Calculated properties

Q: What does r2SCAN meta-GGA give for monoclinic YAlSc8Ga2N12 (C2/m, monoclinic)?
A: The mean electron mass is 0.28 electron masses.

Q: What does optB86b-vdW give for monoclinic zirconium(IV) silicate (P2_1, monoclinic) (remark: doubtful)?
A: The mean electron mass is 1.54 electron masses.

Task: estimate the DFT (PBEsol) result for trigonal HgZn2S3 (P3m1, trigonal) ((0001)-plane biaxial strain: +0.5%).
Answer: mean electron mass 0.10 electron masses

Task: estimate the DFT-LDA result for rhombohedral dialuminum triselenide (R3, rhombohedral).
Answer: mean electron mass 0.17 electron masses

Task: estimate the MS2 result for monoclinic K2Bi4S7 (C2/c, monoclinic).
Answer: mean electron mass 0.95 electron masses

Task: estimate the DFT (PBEsol) result for sinoite (disilicon dinitride oxide).
Answer: mean electron mass 0.46 electron masses

Q: What does DFT (PBEsol) give for cubic In3BP4 (P-43m, cubic)?
A: The mean electron mass is 0.27 electron masses.

Task: estimate the DFT (PBEsol) result for Ag3AsSe3 (R3c).
Answer: mean electron mass 0.38 electron masses

Q: What does optB88-vdW give for trigonal YAlN2 (P3m1, trigonal)?
A: The mean electron mass is 0.30 electron masses.

Q: What does r2SCAN meta-GGA give for CdZn2Te3 (P3m1) (+2% uniaxial strain along [1-100])?
A: The mean electron mass is 0.10 electron masses.

Q: What does DFT (PBEsol) give for orthorhombic ordered Ge0.5Si0.5O2 (Cmmm, orthorhombic) ((001)-plane biaxial strain: -1%)?
A: The mean electron mass is 0.35 electron masses.

Task: estimate the MS2 result for Sn2GeSi7 (Imm2) (remark: doubtful: the gap is so narrow that the bands may be inverted).
Answer: mean electron mass 0.32 electron masses

Q: What does DFT (PBEsol) give for tetragonal RbScTi2O6 (I-42m, tetragonal)?
A: The mean electron mass is 1.28 electron masses.

Q: What does r2SCAN meta-GGA give for monoclinic HfZr2TiO8 (Cm, monoclinic)?
A: The mean electron mass is 1.06 electron masses.

Task: estimate the PBE+D3 result for monoclinic MgZnAl4O8 (Cm, monoclinic) ((001)-plane biaxial strain: -0.75%).
Answer: mean electron mass 0.36 electron masses

Q: What does rVV10 give for Cs2Se (P63/mmc)?
A: The mean electron mass is 0.26 electron masses.